Formula  Symmetry  Case  Functional  Remark  Result
pseudomorphic Al$_{0.25}$Ga$_{0.75}$N/GaN(0001)  -  N atom (bonded to 1 Al at 1.89 Å and 3 Ga at 1.95 Å; 5.1 Å from the defect's centre; 4.2 Å into the Al0.25Ga0.75N from the interface at the N face (000-1) of GaN) at an N vacancy (charge 0; spin moment 1 μB; 0.9 Å into the GaN from the interface at the N face (000-1) of GaN) in a stack  r²SCAN ΔSCF on HSE06 geometries  atoms' shifts narrowly missed their lab check; one small model of the interface; the alloy is an ordered stand-in; the mean of any spin-split line  N 1s chemical shift relative to the same atom in the absence of the defect 0.04 eV
(0001)-oriented crystalline SiO$_{2}$ (α-quartz) with 9.7 geminal surface hydroxyls per nm²  -  N atom (in C12H33N4Zr; bonded to H, 2 C and Zr; donating an H bond to O) of reacted Zr(NEtMe)4 (turned into C12H33N4Zr (with H from the slab, on O)), coverage 0.70 per nm²  HSE06 ΔSCF on r²SCAN+rVV10 geometries  not checked against measurements; other products may be lower  N 1s binding energy minus that of N bonded to 2 C and Zr in gas-phase Zr(NEtMe)4 2.71 eV
Ru(0001) surface with a 1/4 ML p(2×2) oxygen adlayer in hcp hollow sites  -  N atom (bonded to 3 C and Al) of intact adsorbed AlH3(NMe3), coverage 0.99 per nm²  RPBE ΔSCF on r²SCAN+rVV10 geometries  not checked against measurements; at best metastable, as a reacted form is lower; the hole is probably overscreened in this small cell  core-level N 1s binding-energy shift (relative to N bonded to 3 C and Al in gaseous AlH3(NMe3), after adding the adsorbate-free surface's work function) -1.21 eV
p(2×1)-O/Mo(110) (0.5 ML, threefold hollow)  -  N atom (in C6H16NSi; bonded to 2 C and Si) of reacted SiH3(NiPr2) (split into C6H16NSi (on O) and H (on Mo)), coverage 0.89 per nm²  r²SCAN ΔSCF on r²SCAN+rVV10 geometries  not checked against measurements; other products may be lower; the hole is probably overscreened in this small cell  N 1s core-electron binding energy shift (ΔCEBE) relative to N attached to 2 C and Si in an isolated SiH$_{3}$(NiPr$_{2}$) molecule, once the adsorbate-free surface's work function is added -0.20 eV; final-state (screening) part of the N 1s shift (relative to N bonded to 2 C and Si in gaseous SiH3(NiPr2), after adding the adsorbate-free surface's work function) -1.51 eV
wurtzite AlN  P63mc  interstitial N next to interstitial N, charge -2, atom: N with 1 N at 1.52 Å and 4 Al at 1.77 to 2.11 Å, part of the defect  PBEsol ΔSCF on r²SCAN geometries  such values missed their lab check  E$_{B}$(N 1s) − E$_{B}$(N 1s, perfect crystal) -1.04 eV
clean (100)-oriented TiN surface  -  N atom (bonded to 2 C and Si) of intact adsorbed SiH3(NiPr2), coverage 0.86 per nm²  r²SCAN ΔSCF on r²SCAN+rVV10 geometries  not checked against measurements; the hole is probably overscreened in this small cell  N 1s core-electron binding energy shift (ΔCEBE) relative to N attached to 2 C and Si in an isolated SiH$_{3}$(NiPr$_{2}$) molecule, once the adsorbate-free surface's work function is added -1.62 eV; final-state (screening) part of the N 1s shift (relative to N bonded to 2 C and Si in gaseous SiH3(NiPr2), after adding the adsorbate-free surface's work function) -2.10 eV
wurtzite gallium(III) nitride  -  interstitial hydrogen atom adjacent to a substitutional aluminum impurity at the gallium site, charge -1, atom: N with 3 Ga at 1.91 to 1.97 Å and 1 Al at 1.92 Å, 1.9 Å from the defect  PBEsol ΔSCF on r²SCAN geometries  such values missed their lab check  E$_{B}$(N 1s) − E$_{B}$(N 1s, perfect crystal) -0.84 eV
BN (boron nitride)  F$\bar{4}$3m  interstitial hydrogen atom, charge -1, atom: N with 4 B at 1.51 to 1.98 Å, 3.2 Å from the defect  PBEsol ΔSCF on r²SCAN geometries  such values missed their lab check  E$_{B}$(N 1s) − E$_{B}$(N 1s, perfect crystal) -2.05 eV